First-principles data

underdense amorphous InGaZnO4 of density 5.53 g/cm³, In atom (with a share of the trapped electrons; neighbours O at 2.08, 2.12, 2.13 and 2.22 Å; nearest metal In at 2.88 Å; 3.37 Å from the defect) at interstitial H (charge -1; as a hydroxyl; nearest metals In at 2.5 Å, Ga at 2.5 Å, Ga at 2.6 Å, Zn at 2.6 Å and In at 3.1 Å) by HSE06 ΔSCF on r2SCAN geometries (remark: not checked against measurements; a learned potential made the glass; metals trap two of the electrons, and in HSE06 such forms are almost never as stable as charge +1; includes a lasting rearrangement of the glass; without the cell's charged background, about 0.2 eV higher per unit of positive charge) => In 3d XPS binding energy shift vs. the mean over In atoms in the defect-free film -0.36 eV